DFT results

[hybrid DFT (HSE06)] B2 La1 O10 Sc1 Si2 (Pc, No. 7): magnetic moment per atom = 0.00 μB/atom
[r2SCAN+rVV10] Ag3 Sb1 Te4 (C2/m, No. 12), (1 1 -1) facet: work function = 4.93 eV
[DFT (r2SCAN)] Co1 Si2 Th1 W1 (Cccm, No. 66): average volume per atom = 17.2 Å³/atom
[DFT (r2SCAN)] CaSc2S4 (Pnma): heat of formation = -2.28 eV atom⁻¹
[DFT (r2SCAN)] Pb4Os4O13 (F-43m): volumetric mass density = 10.72 g/cc, atomisation energy per atom = 5.03 eV atom⁻¹, N(EF) = 0.251 per eV per atom
[DFT (r2SCAN)] Ag1 Se1 (P6_3mc, No. 186), (21-30) facet: specific surface energy = 0.09 J/m²
[the study of adsorption in HSE06 (starting from r2SCAN's structures)] As1 Ba6 Mo5 O24 (P-1, No. 2), (0 0 1) facet: H2O adsorption energy (HSE06) = -0.68 eV
[hybrid DFT (HSE06)] Li2 N9 Sc3 Ti4 (C2/m, No. 12): average volume per atom = 9.9 Å³/atom
[hybrid DFT (HSE06)] Ba2TiPoO6 (Fm-3m): calculated minimum direct band gap = 3.38 eV, calculated band gap with SOC = 2.56 eV
[DFT (r2SCAN)] Ag3 Mn1 Ni2 (Fd-3m, No. 227): calculated bandgap = 0.00 eV
[DFT (r2SCAN)] Po1 Ru1 Zr1 (F-43m, No. 216), (1 1 0) facet: valence band maximum below the vacuum level = 3.84 eV
[r2SCAN+rVV10] Ba19 Se21 (P-1, No. 2): bulk modulus B0 = 37 GPa
[DFT (r2SCAN)] O4 Pt1 Rh1 (P2/m, No. 10): average volume per atom = 10.6 Å³/atom
[DFT (r2SCAN)] Hg5 Pd3 Te2 Y2 (Amm2, No. 38): average volume per atom = 22.8 Å³/atom
[DFT (r2SCAN)] europous oxide (Fm-3m, No. 225), (1 0 0) facet: r2SCAN energy change on adsorption of NH3 without dissociation = -0.61 eV
[DFT (r2SCAN)] Ga2 Se1 Te1 (R3m, No. 160): volumetric mass density = 5.00 g/cc, energy above the convex hull of competing phases = 35 meV atom⁻¹, atomisation energy per atom = 3.15 eV atom⁻¹